compound & space group & case & method & remark & result \\
\hline
SiHCl$_{3}$/Si-terminated TaSi$_{2}$(10$\bar{1}$2) with an Ta precoverage of 17.7 nm⁻² & - & lateral cell area: 1.53 nm² & rev-vdW-DF2 & an adsorbed state may be short-lived; it may split as it lands; the layer has a lower arrangement that the search missed & nearest surface Ta distance from adsorbate Cl 2.58 angstrom; longest Cl–Si bond in the adsorbed species 2.12 angstrom; silicon–hydrogen bond length in the adsorbate 1.48 angstrom \\
interfacial diffusion of Al at the Mo(110)/β-Si$_{3}$N$_{4}$(0001) coincidence interface & - & 15:2 surface unit cells, twist angle 19.5°, in-plane strain in Si$_{3}$N$_{4}$ of 3.6% and 1.5% & GGA-PBEsol & the same calculation in r2SCAN missed its lab check; an idealized interface & relative energy of substitutional Al, referenced to the most stable Al state there 0.00 eV; energy of the Al_Mo–v_Mo pair above the most favourable Al configuration there 1.10 eV; energy of the Al interstitial/interstitialcy relative to the lowest-energy Al configuration there 0.67 eV \\
amorphous In-Ga-Zn-O (In:Ga:Zn = 2:1:1) & - & O atom (bonded to 1 In, 1 Ga and 1 Zn; 3.40 Å from the defect) at an O vacancy with one H 3.7 Å away (charge -1; as H on metal; the missing O was bonded to 1 In, 1 Ga and 1 Zn; the metals nearest to the vacant site are In at 2.2 Å, In at 2.6 Å, Ga at 3.3 Å, Zn at 3.6 Å and Ga at 3.8 Å) & r²SCAN & such values missed their lab check; a learned potential made the glass; it may ionize in a larger cell; metals trap two of the electrons, and in HSE06 such forms are almost never as stable as charge +1; includes a lasting rearrangement of the glass & NQCC C_Q for ¹⁷O 3.92 MHz; asymmetry η$_{Q}$ of the quadrupole coupling tensor 0.44 \\
pristine W(110) after an uptake of 10.6 O atoms nm⁻² & - & recoil ejection of O from the surface, momentum imparted along the outward normal to the topmost atom, O, held to the surface by 3 O-W bonds, 0.85 nm² surface cell at 0 K & r²SCAN & this method missed its lab check on differences between elements' cohesive energies & rigid dissociation energy for loss of neutral O (no atoms relaxed) 7.08 eV \\
tetragonal MoSi$_{2}$ & I4/mmm & free-standing (110) slab, 2.94 nm thick,, slab of 13 atomic layers, ordered F adlayer (5.6 atoms/nm²) on the top surface, 300 K, transport along [1$\bar{1}$$\bar{1}$], projected onto atomic spheres & r²SCAN & - & ballistic conductance fraction on the F adatoms 1.0 %; G$_{layer}$/G$_{total}$ (ballistic, layer 1 from the top, Mo/Si) 22.6 %; G$_{layer}$/G$_{total}$ (ballistic, layer 2 from the top, Mo/Si) 5.6 %; G$_{layer}$/G$_{total}$ (ballistic, layer 3 from the top, Mo/Si) 4.5 %; G$_{layer}$/G$_{total}$ (ballistic, layer 4 from the top, Mo/Si) 4.2 %; G$_{layer}$/G$_{total}$ (ballistic, layer 5 from the top, Mo/Si) 3.7 % \\
zincblende GaP & - & Be on the Ga site, T$_{d}$ configuration in charge state -1 & RPBE at r²SCAN's lattice & - & average Be–P bond length (4 bonds of the defect Be, 64-site supercell, single k-point) 2.191 angstrom \\
β-Si$_{3}$N$_{4}$(0001) with NH$_{2}$ and NH coverages of 6.0 and 6.0 nm⁻² & - & etch step (*N)2(*NH)Ge(NH2) + HF(g) + H2O(g) → (*N)2(*NH)GeF + H2O(g) + NH3(g) (HF replacing NH2, with H2O as the proton's relay; Ge in place of the reacting Si atom), 1.50 nm² slab model & r²SCAN+rVV10 & not checked against measurements & combined adsorption energy E$_{ads}$ of both molecules in the pre-reaction complex (negative if favourable) -1.57 eV \\
gas-phase protolysis Ru(Me-amd)2(CO)2 + HN(CH3)2 → Ru(N(CH3)2)(Me-amd)(CO)2 + HMe-amd & - & HMe-amd: N,N'-dimethylacetamidine, Me-amd: N,N'-dimethylacetamidinate & transition-state theory with Eckart tunneling on r²SCAN-D4//ωB97X-D3(BJ) (ωB97X-V for some structures) & the same calculation in ωB97M-V missed its lab check on rates; in ωB97M-V at 300 °C it's limited by the products' separation, so only an upper bound; overstated, as the saddle lies below the reactants & log₁₀[k$_{∞}$(100 °C)/(cm³ molec⁻¹ s⁻¹)] -21.8; log₁₀[k$_{∞}$(200 °C)/(cm³ molec⁻¹ s⁻¹)] -18.8; log₁₀[k$_{∞}$(300 °C)/(cm³ molec⁻¹ s⁻¹)] -16.8; log₁₀[k$_{∞}$(400 °C)/(cm³ molec⁻¹ s⁻¹)] -15.3 \\
amorphous In-Ga-Zn oxide (In:Ga:Zn = 2:3:1) & - & O atom (bonded to 4 Ga at 1.87 to 2.14 Å), defect-free, quenched sample 3 & r²SCAN with semicore states & such values missed their lab check; a learned potential made the glass & NQCC C_Q for ¹⁷O 2.68 MHz \\
α-cristobalite SiO$_{2}$(101) slab bearing 4.9 single silanols (≡Si-OH) per square nanometer of surface & - & band of the O-H stretch of hydrogen-bonded OH bonded to Si (the higher in wavenumber of 2 such; one mode per cell) at the reacting site after the step O-MoCl4* + H2O → O-MoCl3(OH)* + HCl (earlier: MoCl5 binds at O-H and loses Cl as HCl), A$_{cell}$ = 1.6 nm² & rev-vdW-DF2 & such values missed their lab check in r2SCAN+rVV10; the product may have lower forms & harmonic frequency 3491 cm-1 \\
InGaZnO$_{4}$:Sb (R3m, 11.1% substitution on the Zn site, [Sb] = 1.4×10²¹ cm⁻³) & - & ordered uncharged dopants of point symmetry m, crystal with separate gallium and zinc layers, r2SCAN-optimized lattice of the undoped material, spin-orbit effects ignored & r²SCAN & the same calculation in HSE06 missed its lab check; another form is close in energy, and other methods may prefer it & calculated change in E$_{g}$ on adding as many electrons to the undoped host in jellium -0.002 eV; blue shift of the absorption edge of the undoped host at the same electron concentration in jellium 1.355 eV; electron optical effective mass (undoped host, same electron concentration, jellium background) 0.465 m_e; unscreened plasma frequency of the undoped host with the same number of electrons in a jellium background 2.01 eV \\
low-density amorphous structure of InGaZnO$_{4}$ at 5.24 grams per cubic centimetre & - & O atom (neighbours Zn at 1.95 Å (which has 4 O), Zn at 1.96 Å (3 O), Zn at 2.05 Å (3 O), In at 2.13 Å (5 O); 3.35 Å from the defect) at an O vacancy (charge 0; the missing O was bonded to 1 In and 2 Zn; nearest metals Zn at 1.6 Å, In at 1.8 Å, Zn at 2.1 Å, Zn at 3.8 Å and In at 4.0 Å), 1 eV broadening applied, energy calibrant: measured ZnO peak & r²SCAN with half a core hole & such values missed their lab check; a learned potential made the glass & E$_{onset}$ (O K-edge, σ = 0.25 Mb) 531.45 eV; center of mass of the O K-edge XAS spectrum between 528 and 548 eV 538.86 eV; 1st peak energy in O K-XANES (of 4 peaks) 534.7 eV; energy of the 2nd of 4 peaks in the O K-edge XANES 538.3 eV; energy of the 3rd of 4 peaks in the O K-edge XAS spectrum 539.7 eV; energy position of peak 4 of 4 in the O K-edge X-ray absorption near-edge structure 544.3 eV \\
bond-breaking step H$_{2}$O* → OH* + hydrogen adatom on molybdenum (321) with a preadsorbed C$_{6}$H$_{6}$ density of 1.2 nm⁻² & - & lateral cell area: 1.67 nm² & RPBE//rev-vdW-DF2 & any barrier to entering the layer is left out & apparent activation energy relative to the gas-phase reactant 0.13 eV \\
Si vacancy near the interface of nitrided SiO2 on Si0.75Ge0.25(110) strained to Si & - & 8.5 Å from interface 1 on the Si$_{0.75}$Ge$_{0.25}$ side, at a site with 3 Ge and 1 Si nearest neighbours & HSE & one site in one model; this method missed its lab check & one third of the trace of the 29Si hyperfine tensor A, atom with the most spin, charge state +1 -318.3 MHz \\
interstitial Ga near the interface of amorphous Al2O3 on amorphous InGa3Zn2O8 & - & 2.3 Å into the amorphous InGa3Zn2O8 from interface 1, bonded to 4 O at charge +3 & HISS & one site in one model; shallow levels aren't counted; includes a wider rearrangement of the stack & stable charge state q for any E$_{F}$ in the a-InGa$_{3}$Zn$_{2}$O$_{8}$ gap 3 e \\
cubic ordered Mg$_{0.125}$Zn$_{0.875}$Se & F$\bar{4}$3m & Pb on the Mg site, atomically ordered alloy & HSE & a further charge may be stable & highest stable charge q 2 e; minimum stable charge q$_{min}$ 0.00 e \\
CaF2 & Fm-3m & interstitial Ag & r²SCAN with HSE06 band edges & a lower state may be missing; a further charge may be stable; the carriers may be the host's own; a charge may not be stable & highest stable charge q 2 e \\
AlF$_{3}$ & - & F PKA, 176-atom α-AlF$_{3}$ supercell at 0 K, 2-fold Al-coordinated recoil atom, kicked ≈3° from a bond, in towards the neighbour, 3° to the nearest bond, 124° off the c axis, b = 0.1 Å for the Al atom 1.8 Å ahead & r²SCAN molecular dynamics & - & largest single-atom E$_{kin}$ excluding the struck atom, following a recoil of 61.6 eV 46.0 eV \\
clean 2×2 adatom–rest-atom reconstructed Si(111) & - & etch step SF6(g) → 2 F (each on 1 Si) + SF4 (near the surface, with no covalent bond to it), with the surface's Si-Si parted (SF6 breaking its S-F bond), A = 1.54 nm² per surface cell & RPBE//r²SCAN+rVV10 & not checked against measurements & reaction barrier with respect to the adsorbed reactant 0.21 eV; apparent activation barrier relative to the separated reactants 0.34 eV; activation energy of the reverse reaction 4.44 eV; largest cumulative energy rise between any state and a later one on the reaction pathway 0.34 eV \\
Br/Ir(100) with 3.4 Br atoms nm⁻² adsorbed on the originally clean surface & - & reaction HBr(g) → Br(surface) + 1/2 H2(g), A = 1.18 nm² per surface cell & RPBE//r²SCAN+rVV10 & r2SCAN+rVV10 missed its lab check & ΔE$_{r}$ averaged over coverage from 0 to this value -1.01 eV \\
In-Ga-O in the amorphous phase (In:Ga at. ratio 1:1) & - & O atom (bonded to 2 In and 1 Ga at 1.81 to 2.10 Å), undefected host, quenched structure no. 7 & r²SCAN with semicore states & such values missed their lab check; a learned potential made the glass & NQCC C_Q for ¹⁷O 4.95 MHz \\
hydroxylated monoclinic HfO$_{2}$($\bar{1}$11) slab carrying 2.3 terminal OH groups, 2.3 bridging OH groups and 2.3 H$_{2}$O molecules per square nanometer of surface & - & surface Hf atom (bonded to 7 O, and to F of the adsorbate; 2.4 Å below the adsorbate-free surface's top heavy atom) beside intact adsorbed MoF6, coverage 0.76 × 10¹⁴ cm⁻² & r²SCAN+rVV10 & a bond of the surface opens & shortest Hf-O bond distance 1.99 angstrom; Hf-O bond length (max) 2.41 angstrom; interatomic distance of the Hf-F bond (substrate to adsorbate) 2.40 angstrom \\
SiO2 on Ge(001) & - & O atom (bonded to 1 P at 1.61 Å and 1 Si at 1.64 Å with an angle of 140°; bonded to the added P; 0.8 Å into the amorphous SiO2 from the interface) at a Ge dangling bond (backed by two Ge and one O) with P in place of the Ge (charge 0; 0.6 Å into the Ge from the interface) in a stack & PBEsol ΔSCF on HSE06 geometries & atoms' shifts narrowly missed their lab check; one small model of the interface & E$_{B}$(O 1s, with defect) − E$_{B}$(O 1s, same atom without defect) 0.93 eV; O 1s initial-state shift referenced to the same atom without the defect 0.96 eV; contribution of final-state screening to the oxygen 1s XPS shift compared with the same atom without the defect -0.03 eV \\
orthorhombic LuCu$_{2}$ & Imma & (111) single crystal, in-plane transport perpendicular to [1$\bar{1}$0], fully diffuse surface scattering (p = 0) & r²SCAN + a Boltzmann size-effect model & not checked against measurements; its bulk resistivity comes from a calculation that missed its lab check & film resistivity ρ at t = 5 nm, T = 295 K 39.0 μΩ·cm; film resistivity ρ at t = 10 nm, T = 295 K 31.7 μΩ·cm; film resistivity ρ at t = 20 nm, T = 295 K 27.8 μΩ·cm \\